CrB-type SrSi in Cmcm, (001) face, film 4.1 angstroms in thickness by PBE → surface energy 0.7 J/m²
CoPtO2 delafossite, (11-20) face, film 8.4 angstroms in thickness by MACE-MPA-0 (machine-learned potential) → surface energy 1.0 J/m²
chalcopyrite GaCuSe2, (110) face, film 5.9 angstroms in thickness by PBEsol → surface energy 0.4 J/m²
ZrReSi in P-62m, (10-10) surface, 18.0 Å film by SevenNet-0 (machine-learned potential) → surface energy 2.5 J/m²
GeSiN2O in Cc, (010) face, film 11.4 angstroms in thickness by PBE → surface energy 1.7 J/m²
In3PAsSb in Imm2, (100) surface, 6.5 Å film by r2SCAN → surface energy 0.6 J/m²
orthorhombic FeTe2, (010) face, film 15.4 angstroms in thickness by PBE (remark: doubtful: it includes the strain energy of another functional's geometry) → surface energy 0.9 J/m²
ZrN in P63/mmc, (10-10) surface, 5.5 Å film by r2SCAN → surface energy 2.1 J/m²